First-principles data

InSiS3 [P-31m], at 600 K by r2SCAN+rVV10 → median phonon group velocity (heat-carrying modes, minimum-κ direction) 1.8 km s⁻¹, median heat-carrier lifetime in the least thermally conductive direction 25 ps
Ca2Pt3O8 [C2/m], at 600 K by r2SCAN → median phonon group velocity (heat-carrying modes, minimum-κ direction) 1.7 km s⁻¹, median heat-carrier lifetime in the least thermally conductive direction 18 ps